DFT results

Mg$_2$ZnNi$_3$O$_6$ (space group C2/m) by r2SCAN => crystallographic density D$_x$ 5.80 g/cc, energy relative to the most stable decomposition products 27 meV per atom, E$_{coh}$ 4.83 eV atom⁻¹